First-principles data

compound  space group  case  functional  thickness giving an optical density (OD) of 3 at a wavelength of 193 nm [nm]  n (film, λ = 193 nm)  Im(ñ) of the film at 193 nm
Zn<sub>3</sub>Pt<sub>3</sub>TiHf<sub>2</sub>  Cmcm  gap: HSE06  PBEsol, with independent particles  45  1.75  2.36